Formula; Symmetry; Case; Method; Result
Fe3Co3Pt2Ni2(110) surface; P4mm, tetragonal; 3.9 Å thick film; DFT-PBEsol; "mean nearest-neighbor separation 2.384 Å; z_max − z_min of the slab's atomic positions 2.209 Å; minimum distance between any two atoms 2.322 Å"
Sr2IrZn(11-20) surface; R3m, rhombohedral; 6.5 Å thick film; DFT-r2SCAN; "mean nearest-neighbor separation 2.747 Å; z_max − z_min of the slab's atomic positions 4.292 Å; minimum distance between any two atoms 2.395 Å"
Au5Cu3(110) surface; P4/mmm, tetragonal; 8.0 Å thick film; DFT-r2SCAN; "mean nearest-neighbor separation 2.640 Å; z_max − z_min of the slab's atomic positions 6.133 Å; minimum distance between any two atoms 2.615 Å"
KAu3Sn3(100) surface; Pmmn, orthorhombic; 4.7 Å thick film; DFT-r2SCAN; "mean nearest-neighbor separation 2.778 Å; z_max − z_min of the slab's atomic positions 3.895 Å; minimum distance between any two atoms 2.659 Å"
Sc3Pd2(110) surface; P4/mmm, tetragonal; 9.2 Å thick film; DFT-r2SCAN; "mean nearest-neighbor separation 2.768 Å; z_max − z_min of the slab's atomic positions 6.991 Å; minimum distance between any two atoms 2.674 Å"
Ti3CoSi2(001) surface; Pnnm, orthorhombic; 11.2 Å thick film; DFT-r2SCAN; "mean nearest-neighbor separation 2.413 Å; z_max − z_min of the slab's atomic positions 9.509 Å; minimum distance between any two atoms 2.232 Å"
VMo6(0001) surface; R-3m, rhombohedral; 12.6 Å thick film; DFT-r2SCAN; "mean nearest-neighbor separation 2.568 Å; z_max − z_min of the slab's atomic positions 11.16 Å; minimum distance between any two atoms 2.386 Å"
Ru2CoNi2Al3(11-20) surface; R3m, rhombohedral; 8.2 Å thick film; DFT-r2SCAN; "mean nearest-neighbor separation 2.472 Å; z_max − z_min of the slab's atomic positions 6.361 Å; minimum distance between any two atoms 2.421 Å"
fluorite-type HgF2(110) surface; -; 15.7 Å thick film; DFT-HSE06; "mean nearest-neighbor separation 2.375 Å; z_max − z_min of the slab's atomic positions 13.82 Å; minimum distance between any two atoms 2.343 Å"
VOF2; Imm2, orthorhombic; nanosheet, N = 3 layers; HSE06+D3; "mean nearest-neighbor separation 1.780 Å; thickness between the outermost atoms 11.29 Å; average spacing between adjacent layers 4.428 Å"
Sr2ZnO3(001) surface; C2/c, monoclinic; 17.7 Å thick film; DFT-HSE06; "mean nearest-neighbor separation 2.105 Å; z_max − z_min of the slab's atomic positions 16.85 Å; minimum distance between any two atoms 1.897 Å"
TiMnO4; I-4m2; (100) surface, 3.7 Å film; DFT-r2SCAN; "mean nearest-neighbor separation 1.812 Å; z_max − z_min of the slab's atomic positions 2.595 Å; minimum distance between any two atoms 1.768 Å"
Co3Sn4(10-11) surface; R-3m, rhombohedral; 10.3 Å thick film; DFT-r2SCAN; "mean nearest-neighbor separation 2.526 Å; z_max − z_min of the slab's atomic positions 8.719 Å; minimum distance between any two atoms 2.397 Å"
Mo3CrC4(100) surface; Imm2, orthorhombic; 7.1 Å thick film; DFT-r2SCAN; "mean nearest-neighbor separation 2.049 Å; z_max − z_min of the slab's atomic positions 5.626 Å; minimum distance between any two atoms 1.935 Å"
VMo2(001) surface; I4/mmm, tetragonal; 13.8 Å thick film; DFT-r2SCAN; "mean nearest-neighbor separation 2.627 Å; z_max − z_min of the slab's atomic positions 12.01 Å; minimum distance between any two atoms 2.569 Å"
monoclinic RhBi2(001) surface; -; 6.2 Å thick film; DFT-r2SCAN; "mean nearest-neighbor separation 2.768 Å; z_max − z_min of the slab's atomic positions 3.946 Å; minimum distance between any two atoms 2.759 Å"
Ca2PdAu(010) surface; P21/m, monoclinic; 8.9 Å thick film; DFT-r2SCAN; "mean nearest-neighbor separation 2.862 Å; z_max − z_min of the slab's atomic positions 6.591 Å; minimum distance between any two atoms 2.764 Å"
ordered HfS1.4Se0.6; Cm, monoclinic; nanosheet, N = 2 layers; r2SCAN+D3(BJ); "mean nearest-neighbor separation 2.563 Å; thickness between the outermost atoms 9.245 Å; average spacing between adjacent layers 6.021 Å"
Ti5Sb(100) surface; Cmmm, orthorhombic; 12.0 Å thick film; DFT-r2SCAN; "mean nearest-neighbor separation 2.782 Å; z_max − z_min of the slab's atomic positions 10.33 Å; minimum distance between any two atoms 2.734 Å"
CsBeF3(100) surface; P212121, orthorhombic; 9.6 Å thick film; DFT-PBEsol; "mean nearest-neighbor separation 1.798 Å; z_max − z_min of the slab's atomic positions 7.460 Å; minimum distance between any two atoms 1.460 Å"
LaBi3; -; (100)-oriented film, approximately 9 Å in thickness, {110}-oriented in the parent tetragonal frame, magnesium in place of the outermost bismuth; DFT-PBEsol; "mean nearest-neighbor separation 3.248 Å; thickness between the outermost atoms 7.288 Å; nearest-neighbour separation between a substitutional atom and the host film 3.483 Å"
ZrVS4(010) surface; Pc, monoclinic; 12.0 Å thick film; DFT-r2SCAN; "mean nearest-neighbor separation 2.343 Å; z_max − z_min of the slab's atomic positions 11.95 Å; minimum distance between any two atoms 2.197 Å"
Co4Ni5(001) surface; I4/mmm, tetragonal; 5.2 Å thick film; DFT-r2SCAN; "mean nearest-neighbor separation 2.427 Å; z_max − z_min of the slab's atomic positions 3.441 Å; minimum distance between any two atoms 2.416 Å"
MnFe2Ni2(0001) surface; R-3m, rhombohedral; 12.0 Å thick film; DFT-r2SCAN; "mean nearest-neighbor separation 2.379 Å; z_max − z_min of the slab's atomic positions 10.80 Å; minimum distance between any two atoms 2.254 Å"
Ta5RhPt4(101) surface; P4/mmm, tetragonal; 5.5 Å thick film; DFT-r2SCAN; "mean nearest-neighbor separation 2.664 Å; z_max − z_min of the slab's atomic positions 4.697 Å; minimum distance between any two atoms 2.522 Å"
Au9Sn(100) surface; C2/m, monoclinic; 9.3 Å thick film; DFT-PBEsol; "mean nearest-neighbor separation 2.771 Å; z_max − z_min of the slab's atomic positions 7.938 Å; minimum distance between any two atoms 2.727 Å"
IrNi(001) surface; I41/amd, tetragonal; 5.6 Å thick film; DFT-r2SCAN; "mean nearest-neighbor separation 2.564 Å; z_max − z_min of the slab's atomic positions 3.666 Å; minimum distance between any two atoms 2.559 Å"
Ta3Mo4; -; (001) film, about 11 Å thick ({100} on the underlying cubic axes), with W for the outermost Mo; DFT-PBEsol; "mean nearest-neighbor separation 2.718 Å; thickness between the outermost atoms 9.393 Å; nearest-neighbour separation between a substitutional atom and the host film 2.684 Å"
Sn2PtS6; C2/m, monoclinic; nanosheet, 1L; r2SCAN+D3(BJ); "mean nearest-neighbor separation 2.463 Å; thickness between the outermost atoms 2.980 Å; cell length a 3.617 Å; cell parameter along the b axis 18.69 Å"
Zr2Ta3Si4; P21/c; (010) surface, 3.4 Å film; DFT-r2SCAN; "mean nearest-neighbor separation 2.533 Å; z_max − z_min of the slab's atomic positions 2.629 Å; minimum distance between any two atoms 2.354 Å"
Sc2WBiO8(010) surface; Cmmm, orthorhombic; 10.3 Å thick film; DFT-r2SCAN; "mean nearest-neighbor separation 1.985 Å; z_max − z_min of the slab's atomic positions 9.454 Å; minimum distance between any two atoms 1.814 Å"
Ta2WO6; P42/mnm; (001) surface, 8.5 Å film; DFT-r2SCAN; "mean nearest-neighbor separation 1.970 Å; z_max − z_min of the slab's atomic positions 7.081 Å; minimum distance between any two atoms 1.897 Å"